Calculated properties

formula; symmetry; theory; result
Ca6Ag2Al; Fmmm; DFT-r2SCAN; density of states at the Fermi level 0.58 per eV per atom
AlCa2LiSi2; Ibam; DFT-r2SCAN; calculated bandgap 0.00 eV